Simulation summary

r²SCAN run on ScGeSi [Cmcm] finished: electrons per atom (filled shells, Sc 3d) = 2.0, band centre from the Fermi level (filled shells, Sc 3d) = -2.01 eV, electrons per atom (filled shells, Ge 4s) = 1.4, band centre from the Fermi level (filled shells, Ge 4s) = -8.23 eV, electrons per atom (filled shells, Ge 4p) = 2.7, band centre from the Fermi level (filled shells, Ge 4p) = -3.13 eV
r²SCAN run on CaPt₂InSn [P2₁/m] finished: electrons per atom (filled shells, Sn 5s) = 1.5, band centre from the Fermi level (filled shells, Sn 5s) = -7.93 eV, electrons per atom (filled shells, Sn 5p) = 2.9, band centre from the Fermi level (filled shells, Sn 5p) = -3.56 eV
r²SCAN+rVV10 run on CH3Cl3Te [P21/c] finished: electrons per atom (filled shells, Te 5p) = 2.8, electrons per atom (filled shells, Cl 3p) = 5.4, band centre from the valence band top (filled shells, Cl 3p) = -1.71 eV
r²SCAN run on Ni5Zn2Ga [I4/mmm] finished: electrons per atom (filled shells, Ga 4p) = 2.7, band centre from the Fermi level (filled shells, Ga 4p) = -4.26 eV
r²SCAN+rVV10 run on C₂H₆BiN₉OS [P1̄] finished: electrons per atom (filled shells, Bi 6s) = 1.9, band centre from the valence band top (filled shells, Bi 6s) = -9.07 eV, electrons per atom (filled shells, Bi 6p) = 1.5, band centre from the valence band top (filled shells, Bi 6p) = -5.22 eV, electrons per atom (filled shells, C 2p) = 3.4, band centre from the valence band top (filled shells, C 2p) = -5.43 eV
r²SCAN run on YSc₂Ag₄Si₄ [Immm] finished: electrons per atom (filled shells, Y 4d) = 2.2, band centre from the Fermi level (filled shells, Y 4d) = -2.47 eV, electrons per atom (filled shells, Sc 3d) = 1.9, band centre from the Fermi level (filled shells, Sc 3d) = -2.15 eV, electrons per atom (filled shells, Ag 4d) = 9.7, band centre from the Fermi level (filled shells, Ag 4d) = -5.84 eV
r²SCAN run on CuAs₂ [P2₁/c] finished: electrons per atom (filled shells, Cu 3d) = 9.8, band centre from the valence band top (filled shells, Cu 3d) = -2.65 eV, electrons per atom (filled shells, As 4s) = 1.7, band centre from the valence band top (filled shells, As 4s) = -11.28 eV, electrons per atom (filled shells, As 4p) = 3.5, band centre from the valence band top (filled shells, As 4p) = -3.85 eV
r²SCAN run on ordered LaIn₁.₅Ga₀.₅ [Fmmm] finished: electrons per atom (filled shells, La 5d) = 2.0, band centre from the Fermi level (filled shells, La 5d) = -1.56 eV, electrons per atom (filled shells, La 4f) = 0.1, band centre from the Fermi level (filled shells, La 4f) = -1.26 eV, electrons per atom (filled shells, In 5s) = 1.0, band centre from the Fermi level (filled shells, In 5s) = -6.10 eV
r²SCAN run on Sc4MgRh2 [R-3m] finished: electrons per atom (filled shells, Sc 3d) = 1.8, band centre from the Fermi level (filled shells, Sc 3d) = -1.84 eV, electrons per atom (filled shells, Rh 4d) = 8.5, band centre from the Fermi level (filled shells, Rh 4d) = -2.84 eV
r²SCAN run on CaPtZn₂Ge [Imm2] finished: electrons per atom (filled shells, Pt 5d) = 9.2, band centre from the Fermi level (filled shells, Pt 5d) = -3.41 eV, electrons per atom (filled shells, Zn 3d) = 10, band centre from the Fermi level (filled shells, Zn 3d) = -7.53 eV, electrons per atom (filled shells, Ge 4s) = 1.7, band centre from the Fermi level (filled shells, Ge 4s) = -8.99 eV
r²SCAN+rVV10 run on KCu₂IBrCl [P2₁/m] finished: electrons per atom (filled shells, Br 4p) = 5.6, band centre from the valence band top (filled shells, Br 4p) = -2.87 eV, electrons per atom (filled shells, Cl 3p) = 5.7, band centre from the valence band top (filled shells, Cl 3p) = -3.53 eV
r²SCAN+rVV10 run on HfCuBi [Pmma] finished: electrons per atom (filled shells, Bi 6p) = 3.4, band centre from the Fermi level (filled shells, Bi 6p) = -2.66 eV
r²SCAN+rVV10 run on LaBi₃ [I4/mmm] finished: electrons per atom (filled shells, La 5d) = 2.2, electrons per atom (filled shells, La 4f) = 0.2, band centre from the Fermi level (filled shells, La 4f) = -1.01 eV, electrons per atom (filled shells, Bi 6s) = 1.8, band centre from the Fermi level (filled shells, Bi 6s) = -10.77 eV, electrons per atom (filled shells, Bi 6p) = 3.2
r²SCAN run on Na₂H₂Te [C2/c] finished: electrons per atom (filled shells, H 1s) = 1.0, band centre from the valence band top (filled shells, H 1s) = -6.44 eV, electrons per atom (filled shells, Te 5s) = 1.8, band centre from the valence band top (filled shells, Te 5s) = -9.13 eV, electrons per atom (filled shells, Te 5p) = 5.3, band centre from the valence band top (filled shells, Te 5p) = -0.60 eV
r²SCAN+rVV10 run on (C4H6O4)(CH4N2S)2 [P-1] finished: electrons per atom (filled shells, C 2p) = 2.2, band centre from the valence band top (filled shells, C 2p) = -6.04 eV, electrons per atom (filled shells, H 1s) = 0.6, band centre from the valence band top (filled shells, H 1s) = -6.79 eV, electrons per atom (filled shells, O 2p) = 4.3, band centre from the valence band top (filled shells, O 2p) = -4.73 eV
r²SCAN run on Ca₂InSn₅ [Pbam] finished: electrons per atom (filled shells, Sn 5p) = 2.7, band centre from the Fermi level (filled shells, Sn 5p) = -2.70 eV
r²SCAN run on Ca₂In₂Ga [C2/m] finished: electrons per atom (filled shells, In 5s) = 1.3, band centre from the Fermi level (filled shells, In 5s) = -5.51 eV, electrons per atom (filled shells, In 5p) = 2.6, band centre from the Fermi level (filled shells, In 5p) = -2.09 eV, electrons per atom (filled shells, Ga 4s) = 1.2, band centre from the Fermi level (filled shells, Ga 4s) = -6.49 eV
r²SCAN run on Na3ReO4(OH)2 [P21/m] finished: electrons per atom (filled shells, Re 5d) = 3.8, band centre from the valence band top (filled shells, Re 5d) = -4.42 eV, electrons per atom (filled shells, O 2p) = 4.9, band centre from the valence band top (filled shells, O 2p) = -1.89 eV, electrons per atom (filled shells, H 1s) = 0.3, band centre from the valence band top (filled shells, H 1s) = -4.77 eV
r²SCAN run on La₃Zn₂Si₂ [C2/m] finished: electrons per atom (filled shells, Si 3p) = 3.0, band centre from the Fermi level (filled shells, Si 3p) = -2.32 eV
r²SCAN+rVV10 run on (NH4)2PuCl6 [Fm-3m] finished: electrons per atom (filled shells, N 2p) = 4.2, band centre from the valence band top (filled shells, N 2p) = -8.81 eV, electrons per atom (filled shells, H 1s) = 0.4, band centre from the valence band top (filled shells, H 1s) = -8.81 eV, electrons per atom (filled shells, Pu 6d) = 1.6, band centre from the valence band top (filled shells, Pu 6d) = -3.03 eV
r²SCAN run on KLiZnO₂ [C2/m] finished: electrons per atom (filled shells, K 3p) = 5.9, band centre from the valence band top (filled shells, K 3p) = -12.96 eV, electrons per atom (filled shells, Zn 3d) = 9.9, band centre from the valence band top (filled shells, Zn 3d) = -4.81 eV, electrons per atom (filled shells, O 2p) = 5.4, band centre from the valence band top (filled shells, O 2p) = -1.78 eV
r²SCAN+rVV10 run on C₈H₇CoN₃OS₂ [P1̄] finished: electrons per atom (filled shells, Co 3d) = 7.3, band centre from the valence band top (filled shells, Co 3d) = -2.12 eV, electrons per atom (filled shells, C 2p) = 2.6, band centre from the valence band top (filled shells, C 2p) = -5.49 eV, electrons per atom (filled shells, O 2p) = 4.6, band centre from the valence band top (filled shells, O 2p) = -4.57 eV
r²SCAN run on Zr2Zn16In [R3m] finished: electrons per atom (filled shells, In 5p) = 3.6, band centre from the Fermi level (filled shells, In 5p) = -3.99 eV
r²SCAN run on Fe₂Ni [P3̄m1] finished: electrons per atom (filled shells, Fe 3d) = 6.7, band centre from the Fermi level (filled shells, Fe 3d) = -2.79 eV, electrons per atom (filled shells, Ni 3d) = 8.7, band centre from the Fermi level (filled shells, Ni 3d) = -2.79 eV
r²SCAN run on Y₄RuIn [F4̄3m] finished: electrons per atom (filled shells, Y 4d) = 2.0, band centre from the Fermi level (filled shells, Y 4d) = -1.42 eV, electrons per atom (filled shells, Ru 4d) = 7.6, band centre from the Fermi level (filled shells, Ru 4d) = -1.87 eV, electrons per atom (filled shells, In 5s) = 1.1, band centre from the Fermi level (filled shells, In 5s) = -5.65 eV
r²SCAN+U run on Sr₄FeIrO₈ [Cmmm] finished: electrons per atom (filled shells, Fe 3d) = 5.7, band centre from the Fermi level (filled shells, Fe 3d) = -6.26 eV, electrons per atom (filled shells, Ir 5d) = 6.3, band centre from the Fermi level (filled shells, Ir 5d) = -4.80 eV, electrons per atom (filled shells, O 2p) = 5.2, band centre from the Fermi level (filled shells, O 2p) = -3.32 eV
r²SCAN run on La6N5S [C2/m] finished: electrons per atom (filled shells, S 3p) = 4.4, band centre from the Fermi level (filled shells, S 3p) = -4.21 eV
r²SCAN+rVV10 run on InTaOI₄ [C2] finished: electrons per atom (filled shells, In 5s) = 1.9, band centre from the valence band top (filled shells, In 5s) = -3.25 eV, electrons per atom (filled shells, In 5p) = 0.8, band centre from the valence band top (filled shells, In 5p) = -3.16 eV, electrons per atom (filled shells, Ta 5d) = 2.9, band centre from the valence band top (filled shells, Ta 5d) = -4.07 eV
r²SCAN run on HfZrCSb [P3̄m1] finished: electrons per atom (filled shells, Hf 5d) = 3.0, electrons per atom (filled shells, Zr 4d) = 3.0, band centre from the Fermi level (filled shells, Zr 4d) = -2.87 eV, electrons per atom (filled shells, C 2p) = 3.3, band centre from the Fermi level (filled shells, C 2p) = -3.53 eV, electrons per atom (filled shells, Sb 5s) = 1.6
r²SCAN run on CaGaIO6 [P-31c] finished: electrons per atom (filled shells, O 2p) = 5.0, band centre from the valence band top (filled shells, O 2p) = -2.07 eV
r²SCAN run on Ta3Nb2Fe2 [I4/mmm] finished: electrons per atom (filled shells, Ta 5d) = 4.0, band centre from the Fermi level (filled shells, Ta 5d) = -2.42 eV, electrons per atom (filled shells, Nb 4d) = 4.4, band centre from the Fermi level (filled shells, Nb 4d) = -1.90 eV, electrons per atom (filled shells, Fe 3d) = 6.8, band centre from the Fermi level (filled shells, Fe 3d) = -2.18 eV
r²SCAN+rVV10 run on NbPdTe₂ [P2₁/c] finished: electrons per atom (filled shells, Pd 4d) = 9.2, band centre from the Fermi level (filled shells, Pd 4d) = -3.77 eV, electrons per atom (filled shells, Nb 4d) = 4.3, band centre from the Fermi level (filled shells, Nb 4d) = -2.53 eV, electrons per atom (filled shells, Te 5s) = 1.8, band centre from the Fermi level (filled shells, Te 5s) = -11.64 eV